Simulation summary

When Rh substituting for Si (site 3 of 3) in HP2-SiS2 in P21/c (1 in 12) is calculated with N12, the net spin moment of the cell is 1.001 μB and the largest spin moment on one atom is 0.421 μB.

We ran TASK on Si substituting for P (next to 1 Al and 3 In) in InAl3P2As2 in R3m (1 in 8) (remark: doubtful: the moment doesn't fit the electron count, so bands are partly filled on this k-mesh) and found that its net spin moment of the cell is 0.556 μB and its largest spin moment on one atom is 0.104 μB.

We ran DFT-LDA on a W substitutional on Nb (8-fold site) in sodium triniobate in Ibam (1 in 6) (remark: doubtful: the moment doesn't fit the electron count, so bands are partly filled on this k-mesh) and found that its net spin moment of the cell is 0.779 μB and its largest spin moment on one atom is 0.384 μB.

When a neutral O vacancy (site 1 of 8) in MgZn3W4O16 in P2 (24-atom cell) is calculated with DFT (PBEsol) (remark: doubtful: the moment doesn't fit the electron count, so bands are partly filled on this k-mesh), the net spin moment of the cell is 1.876 μB and the largest spin moment on one atom is 0.482 μB.

We ran optB86b-vdW on a neutral vacant Bi site in BaCaBiBr in R-3m (32-atom cell) (remark: doubtful: the moment doesn't fit the electron count, so bands are partly filled on this k-mesh) and found that its net spin moment of the cell is 0.885 μB and its largest spin moment on one atom is 0.041 μB.

When F substituting for O (2-fold site) in CaGa2As2O7 in R32 (1 in 21) is calculated with r2SCAN meta-GGA, the net spin moment of the cell is 1 μB and the largest spin moment on one atom is 0.052 μB.

When a neutral vacant F site (site 3 of 6) in NiV$_2$F$_{12}$ in P-1 (45-atom cell) is calculated with r2SCAN+rVV10, the net spin moment of the cell is 7 μB and the largest spin moment on one atom is 1.748 μB.

When a F substitutional on O (next to 2 Cu) in LuCuO$_3$ in Pnma (1 in 24) is calculated with r2SCAN meta-GGA, the net spin moment of the cell is 1 μB and the largest spin moment on one atom is 0.259 μB.

When a Ni substitutional on N in pyrite-type GeN$_2$ (1 in 16) is calculated with WC, the net spin moment of the cell is 1 μB and the largest spin moment on one atom is 0.377 μB.

When an Ir substitutional on Ag in AgCu$_2$PS$_4$ in Pmn2$_1$ (1 in 4) is calculated with TASK, the net spin moment of the cell is 2.005 μB and the largest spin moment on one atom is 1.122 μB.

When a Bi substitutional on Se (next to 1 Y) in Ba$_2$YInSe$_5$ in P2$_1$ (1 in 20) is calculated with r2SCAN+D3(BJ)-ATM, the net spin moment of the cell is 1 μB and the largest spin moment on one atom is 0.406 μB.

We ran vdW-DF2 on Ir substituting for Nb in BaNb2O6 in Pbam (1 in 8) and found that its net spin moment of the cell is 1.999 μB and its largest spin moment on one atom is 1.046 μB.

We ran r2SCAN+rVV10 on a neutral vacant Ag site in AgMnInTe$_3$ in P1 (36-atom cell) (remark: doubtful) and found that its net spin moment of the cell is 0.118 μB and its largest spin moment on one atom is 4.485 μB.

When a neutral vacant Au site in CsAuCdSe$_2$ in C2/m (30-atom cell) is calculated with r2SCAN meta-GGA (remark: doubtful), the net spin moment of the cell is 0.436 μB and the largest spin moment on one atom is 0.108 μB.

When a Be substitutional on Si in ilmenite-type magnesium metasilicate (1 in 14) is calculated with DFT (PBEsol), the net spin moment of the cell is 2 μB and the largest spin moment on one atom is 0.394 μB.

We ran r2SCAN meta-GGA on an In substitutional on vanadium in MoVTe$_4$ in P-3m1 (1 in 6) (remark: doubtful: the moment doesn't fit the electron count, so bands are partly filled on this k-mesh) and found that its net spin moment of the cell is 7.14 μB and its largest spin moment on one atom is 1.985 μB.

We ran r2SCAN meta-GGA on a Hf substitutional on vanadium in nickel orthovanadate in Cmce (1 in 4) and found that its net spin moment of the cell is 11 μB and its largest spin moment on one atom is 1.633 μB.

When a neutral In vacancy (site 1 of 3) in In3Ga3AsSb5 in P3m1 (36-atom cell) is calculated with r2SCAN meta-GGA (remark: doubtful: the moment doesn't fit the electron count, so bands are partly filled on this k-mesh), the net spin moment of the cell is 0.778 μB and the largest spin moment on one atom is 0.165 μB.

When a P substitutional on O (site 5 of 6) in bismuth tetratitanate in P-1 (1 in 22) is calculated with DFT (PBEsol), the net spin moment of the cell is 1 μB and the largest spin moment on one atom is 0.148 μB.

We ran LDA+U on a vanadium substitutional on U in potassium uranate in I4/mmm (20% V) and found that its net spin moment of the cell is 1 μB.

When Ru substituting for In in beta-InSe in P63/mmc (1 in 16) is calculated with r2SCAN+D3(BJ), the net spin moment of the cell is 1 μB and the largest spin moment on one atom is 0.671 μB.

We ran DFT (PBEsol) on a neutral vacant P site (site 4 of 5) in a sheet of AsP$_5$ (30-atom cell) and found that its net spin moment of the cell is 1 μB and its largest spin moment on one atom is 0.212 μB.

We ran DFT (PBEsol) on a La substitutional on U in uranium nitride chloride in P4/nmm (1 in 8) and found that its net spin moment of the cell is 13 μB and its largest spin moment on one atom is 1.481 μB.

We ran optB88-vdW on a Re substitutional on Co in TaCo$_2$ in Fd-3m (1 in 16) (remark: doubtful) and found that its net spin moment of the cell is 2.416 μB.

We ran EV93 on a Bi substitutional on Se in Hf$_2$N$_2$Se in Immm (1 in 5) and found that its net spin moment of the cell is 0.997 μB and its largest spin moment on one atom is 0.340 μB.

When a Pb substitutional on Fe in Cs$_4$KLiFe$_2$F$_{12}$ in R-3m (1 in 4) is calculated with DFT (PBEsol), the net spin moment of the cell is 16 μB and the largest spin moment on one atom is 4.008 μB.

We ran r2SCAN meta-GGA on a neutral N vacancy in InGa4NAs4 in R3m (40-atom cell) (remark: doubtful: the moment doesn't fit the electron count, so bands are partly filled on this k-mesh) and found that its net spin moment of the cell is 0.773 μB and its largest spin moment on one atom is 0.025 μB.

We ran DFT (PBEsol) on a Gd substitutional on Ti in cubic STO (7.14% Gd) and found that its net spin moment of the cell is 6.033 μB and its largest spin moment on one atom is 6.659 μB.

We ran AK13 on a Te substitutional on P (site 3 of 3) in Al$_3$NP$_2$ in P-4m2 (1 in 16) (remark: doubtful) and found that its net spin moment of the cell is 0.117 μB and its largest spin moment on one atom is 0.003 μB.

When a neutral vacant Cl site in antarcticite (CaH$_{12}$O$_6$Cl$_2$) (42-atom cell) is calculated with BEEF-vdW, the net spin moment of the cell is 0.926 μB and the largest spin moment on one atom is 0.024 μB.

When Cl substituting for S (site 2 of 4) in MnSb2S4 in P-1 (1 in 16) is calculated with DFT-LDA (remark: not the ground state; doubtful: the moment doesn't fit the electron count, so bands are partly filled on this k-mesh), the net spin moment of the cell is 19.98 μB and the largest spin moment on one atom is 4.623 μB.

When a neutral vacant Ga site (site 3 of 4) in Ga$_4$B$_3$As$_7$ in Cm (42-atom cell) is calculated with DFT (PBEsol) (remark: doubtful), the net spin moment of the cell is 0.491 μB and the largest spin moment on one atom is 0.075 μB.